Within r2SCAN, Ga5Ir2Y (Immm) is found to have an interband ε2 (3 eV) of 15 and an interband ε2 (5 eV) of 9.9.

Within r2SCAN, Al2CHf3Ni (Fd-3m) is found to have an interband ε2 (3 eV) of 11 and an interband ε2 (5 eV) of 9.3.

Within r2SCAN, ZrNi5Si (P4/mmm) is found to have an interband ε2 (0.5 eV) of 15, an interband ε2 (0.75 eV) of 22, an interband ε2 (1 eV) of 32, an interband ε2 (1.25 eV) of 42, an interband ε2 (1.5 eV) of 41 and an interband ε2 (2 eV) of 33.

Within r2SCAN, Ba2GeIn3 (Pmm2) is found to have an interband ε2 (3 eV) of 12 and an interband ε2 (5 eV) of 6.4.

FeSi-type GaPt was studied in r2SCAN, where its interband ε2 (3 eV) equals 19 and its interband ε2 (5 eV) equals 8.1.

Zr3Al (I4/mmm) was studied in r2SCAN, where its interband ε2 (3 eV) equals 20 and its interband ε2 (5 eV) equals 8.2.

Ba2InO6Rh (Fm-3m) was studied in r2SCAN, where its interband ε2 (0.5 eV) equals 1.6, its interband ε2 (0.75 eV) equals 0.10, its interband ε2 (1 eV) equals 0.30, its interband ε2 (1.25 eV) equals 4.5, its interband ε2 (1.5 eV) equals 3.0 and its interband ε2 (2 eV) equals 4.5.

Within r2SCAN, Mg5Ag4Al (P4/mmm) is found to have an interband ε2 (0.5 eV) of 62, an interband ε2 (0.75 eV) of 33, an interband ε2 (1 eV) of 25, an interband ε2 (1.25 eV) of 39, an interband ε2 (1.5 eV) of 33 and an interband ε2 (2 eV) of 17.

Within r2SCAN, La2RuInC (P4/mmm) is found to have an interband ε2 (0.5 eV) of 45, an interband ε2 (0.75 eV) of 35, an interband ε2 (1 eV) of 26, an interband ε2 (1.25 eV) of 28, an interband ε2 (1.5 eV) of 26 and an interband ε2 (2 eV) of 17.

Within r2SCAN, CdYZn (P-62m) is found to have an interband ε2 (0.5 eV) of 46, an interband ε2 (0.75 eV) of 27, an interband ε2 (1 eV) of 24, an interband ε2 (1.25 eV) of 25, an interband ε2 (1.5 eV) of 23 and an interband ε2 (2 eV) of 23.

Within r2SCAN, NiCu5 (Cm) is found to have an interband ε2 (0.5 eV) of 42, an interband ε2 (0.75 eV) of 36, an interband ε2 (1 eV) of 33, an interband ε2 (1.25 eV) of 27, an interband ε2 (1.5 eV) of 22 and an interband ε2 (2 eV) of 15.

AgInLaSr (F-43m) was studied in r2SCAN, where its interband ε2 (0.5 eV) equals 13, its interband ε2 (0.75 eV) equals 30, its interband ε2 (1 eV) equals 28, its interband ε2 (1.25 eV) equals 17, its interband ε2 (1.5 eV) equals 18 and its interband ε2 (2 eV) equals 20.

Ag4BaSb2 (P42/mnm) was studied in r2SCAN, where its interband ε2 (0.5 eV) equals 8.2, its interband ε2 (0.75 eV) equals 14, its interband ε2 (1 eV) equals 17, its interband ε2 (1.25 eV) equals 12, its interband ε2 (1.5 eV) equals 14 and its interband ε2 (2 eV) equals 21.

Within r2SCAN, Ga3IrSr4 (Pmm2) is found to have an interband ε2 (3 eV) of 7.6 and an interband ε2 (5 eV) of 4.1.

Au4Sb3Sn (Pm-3m) was studied in r2SCAN, where its interband ε2 (0.5 eV) equals 48, its interband ε2 (0.75 eV) equals 52, its interband ε2 (1 eV) equals 30, its interband ε2 (1.25 eV) equals 27, its interband ε2 (1.5 eV) equals 24 and its interband ε2 (2 eV) equals 23.

Within r2SCAN, Ge2PtY (Cmcm) is found to have an interband ε2 (0.5 eV) of 50, an interband ε2 (0.75 eV) of 46, an interband ε2 (1 eV) of 39, an interband ε2 (1.25 eV) of 26, an interband ε2 (1.5 eV) of 19 and an interband ε2 (2 eV) of 15.